First-principles data

crystal & space group & case & method & remark & mean Fermi velocity [×10⁵ m/s] \\
\hline
Ag2 Sr3 & R$\bar{3}$ & r2SCAN-relaxed structure & HSE06 & - & 4.59 \\
HfAs2 & Pnma & r2SCAN structure, axes b < a < c & r2SCAN + spin-orbit coupling & - & 4.70 \\
ZrNbP & Pnma & r2SCAN structure, axes b < a < c & HSE06 & - & 4.88 \\
CuNbTe2 & P21/m & r2SCAN structure, axes b < a < c & LAK & - & 3.48 \\
Lu5 Pt3 & P6$_{3}$/mcm & r2SCAN-relaxed structure & LAK & - & 3.21 \\
Ag2 Al1 Li1 & Fm$\bar{3}$m & r2SCAN-relaxed structure & r2SCAN + spin-orbit coupling & - & 13.0 \\
Al1 Au2 Hf1 & Fm$\bar{3}$m & r2SCAN-relaxed structure & r2SCAN & the lattice has imaginary phonons at 295 K in one or more functionals & 9.60 \\
Ca2 Sn6 Zn3 & Cmcm & relaxed using the r2SCAN functional, c the shortest axis and b the longest & LAK & - & 7.05 \\
YPt2In & P63/mmc & r2SCAN structure & r2SCAN & - & 6.24 \\
Ni1 P1 Zr4 & P4/mcc & r2SCAN-relaxed structure & LAK & - & 2.85 \\
B2 ScAu & - & r2SCAN-relaxed structure & r2SCAN & the lattice has imaginary phonons at 295 K in one or more functionals & 6.88 \\
LaZn4 & Cmcm & r2SCAN structure, axes c < a < b & r2SCAN & - & 5.25 \\
Heusler LiPd$_{2}$Ge & Fm$\bar{3}$m & r2SCAN-relaxed structure & LAK & the lattice has imaginary phonons at 295 K in one or more functionals & 8.64 \\
Mg3 Ni2 Ti1 & Fd$\bar{3}$m & r2SCAN-relaxed structure & r2SCAN & - & 3.33 \\
B2 ScAl & Pm$\bar{3}$m & r2SCAN-relaxed structure & LAK & - & 5.64 \\
Au7 Ge2 K4 & R$\bar{3}$m & r2SCAN-relaxed structure & r2SCAN + spin-orbit coupling & - & 5.64 \\
η-Nb$_{3}$Ni$_{2}$Si & - & r2SCAN-relaxed structure & r2SCAN & - & 1.53 \\
In & I4/mmm & r2SCAN structure & r2SCAN + spin-orbit coupling & - & 17.0 \\
Ag2 Al7 Ca3 & R$\bar{3}$m & r2SCAN-relaxed structure & LAK & - & 7.49 \\
As2 Ba1 Cu4 & R$\bar{3}$m & r2SCAN-relaxed structure & HSE06 & - & 6.46 \\
B6 Ca3 Rh8 & Fmmm & r2SCAN-optimized geometry with lattice parameters a < b < c & r2SCAN + spin-orbit coupling & - & 4.75 \\
Br6 Rb2 Sb1 & Fm$\bar{3}$m & r2SCAN-relaxed structure & r2SCAN & without dispersion, so weakly bound layers or chains may lie too far apart & 2.69 \\
Ba1 Sn2 Zn2 & P4/nmm & r2SCAN-relaxed structure & r2SCAN + spin-orbit coupling & - & 10.1 \\
Bi2 Pd3 S2 & C2/m & r2SCAN-relaxed structure, c < b < a & r2SCAN + spin-orbit coupling & - & 4.84 \\